DFT results

r2SCAN run on FePtNi2 (P4/mmm) finished: mean density of states in a window of roughly ±0.4 eV centred on EF = 0.606 states/eV per atom, degree of spin polarisation around EF = -60.39 %, max. atomic spin moment ms = 3.375 Bohr magnetons
LDA run on trigonal Sn2AsTe (P-3m1), Cl atom occupying a Te lattice site (site 2 of 2), 1-in-9 replacement finished: mean density of states in a window of roughly ±0.4 eV centred on EF = 0.430 states/eV per atom
HSE06 run on monoclinic Mg9AlPd4Cu2 (Cm), intermediate pair finished: mean density of states in a window of roughly ±0.4 eV centred on EF = 0.286 states/eV per atom
r2SCAN run on tetragonal V4GaGe (P4/mmm), Si atom occupying a Ge lattice site, 1-in-4 replacement finished: mean density of states in a window of roughly ±0.4 eV centred on EF = 0.725 states/eV per atom
LDA run on SnC (P2/m) finished: mean density of states in a window of roughly ±0.4 eV centred on EF = 0.082 states/eV per atom
WC run on orthorhombic Pt3NiCuAl7 (Amm2), neutral missing Al atom (site 4 of 5), calculated in a cell of 24 atoms finished: mean density of states in a window of roughly ±0.4 eV centred on EF = 0.429 states/eV per atom
r2SCAN run on rhombohedral Mn2Ni3Ge (R-3m), Sb atom occupying a Ge lattice site, 1-in-4 replacement finished: mean density of states in a window of roughly ±0.4 eV centred on EF = 0.511 states/eV per atom, degree of spin polarisation around EF = -19.56 %, total magnetic moment per cell = 36.54 Bohr magnetons, max. atomic spin moment ms = 4.058 Bohr magnetons
LDA run on monoclinic GeSiC (Cm) finished: mean density of states in a window of roughly ±0.4 eV centred on EF = 0.121 states/eV per atom
MVS run on trigonal Sr6ZnBi2 (P31m), neutral missing Sr atom (11-fold site), calculated in a cell of 27 atoms (remark: doubtful: the average over energy may be far from the value at the Fermi level itself, and can even change the other way) finished: mean density of states in a window of roughly ±0.4 eV centred on EF = 0.241 states/eV per atom
WC run on orthorhombic La4SbSe2S (Imma), neutral missing La atom (next to 2 S, 1 Sb and 3 Se), calculated in a cell of 32 atoms finished: mean density of states in a window of roughly ±0.4 eV centred on EF = 0.475 states/eV per atom
BLYP run on BaMgCuAs2 (I-4m2), Ca substituting for Mg, 1 in 5 finished: mean density of states in a window of roughly ±0.4 eV centred on EF = 0.485 states/eV per atom
r2SCAN run on LaPtBN (P4/nmm), Zr substituting for La, 1 in 8 finished: mean density of states in a window of roughly ±0.4 eV centred on EF = 0.289 states/eV per atom
HSE12s run on cubic Ti3Zn3N (Fd-3m), Co atom occupying a Zn lattice site (6-fold site), 1-in-12 replacement finished: mean density of states in a window of roughly ±0.4 eV centred on EF = 0.539 states/eV per atom
EV93 run on tetragonal Fe2B (I4/mcm), Pb atom occupying a Fe lattice site, 1-in-16 replacement finished: mean density of states in a window of roughly ±0.4 eV centred on EF = 0.638 states/eV per atom, degree of spin polarisation around EF = -42.17 %, total magnetic moment per cell = 31 Bohr magnetons, max. atomic spin moment ms = 2.366 Bohr magnetons
TM run on tetragonal Ti2MoGa2 (P4/mbm) finished: mean density of states in a window of roughly ±0.4 eV centred on EF = 0.690 states/eV per atom
MVS run on Ag6Al (R-3) finished: mean density of states in a window of roughly ±0.4 eV centred on EF = 0.271 states/eV per atom
HSE12 run on triclinic Ta2Sn3Se10 (P-1), Bi atom occupying a Sn lattice site (site 1 of 2), 1-in-6 replacement finished: mean density of states in a window of roughly ±0.4 eV centred on EF = 0.161 states/eV per atom
HSE06 run on orthorhombic Zr4AlN2 (Cmcm) finished: mean density of states in a window of roughly ±0.4 eV centred on EF = 0.319 states/eV per atom
PBEsol run on Ca2MnIr4P3 (P-4m2), Cu substituting for Ir (site 2 of 3), 25% Cu (remark: not the ground state) finished: mean density of states in a window of roughly ±0.4 eV centred on EF = 0.502 states/eV per atom, degree of spin polarisation around EF = 3.54 %, total magnetic moment per cell = 1.104 Bohr magnetons, max. atomic spin moment ms = 1.381 Bohr magnetons
WC run on Y4Si3Ge3 (Cm) finished: mean density of states in a window of roughly ±0.4 eV centred on EF = 0.363 states/eV per atom
r2SCAN run on Zr11ScNb2Rh10 (Cm) finished: mean density of states in a window of roughly ±0.4 eV centred on EF = 0.691 states/eV per atom
r2SCAN run on orthorhombic Fe3O4 (Amm2), Pb atom occupying a Fe lattice site (site 2 of 2), 1-in-18 replacement finished: mean density of states in a window of roughly ±0.4 eV centred on EF = 0.235 states/eV per atom, degree of spin polarisation around EF = -19.58 %, total magnetic moment per cell = 5.97 Bohr magnetons, max. atomic spin moment ms = 3.892 Bohr magnetons
PBEsol run on trigonal TiVInC (P-3m1) finished: mean density of states in a window of roughly ±0.4 eV centred on EF = 0.522 states/eV per atom
r2SCAN+SOC run on orthorhombic Ta3MoAsP3 (Amm2) finished: mean density of states in a window of roughly ±0.4 eV centred on EF = 0.319 states/eV per atom